r2SCAN+rVV10 run on one adsorbed Sb atom on an Mo(211) substrate (remark: the slab's magnetism may be an artefact) finished: d_TS(ad–Mo), shortest, lowest-barrier hop = 2.78 Å, adatom height at the transition state of the easiest hop, relative to the clean surface's outermost atom = 1.58 Å, QTAIM (Bader) charge at the saddle point of the lowest-barrier hop = -0.47 e, size of the adatom's Hirshfeld spin moment at the activated state of the easiest hop = 0.01 μ_B